Simulation summary

rhombohedral lithium scandium oxide (R-3m, #166) / SCAN / average volume per atom: 10 A^3/atom
trigonal lanthanum yttrium sulfide (P3m1, #156), [0001] axis strained uniaxially by +3.6% / DFT (PBE) / average volume per atom: 26 A^3/atom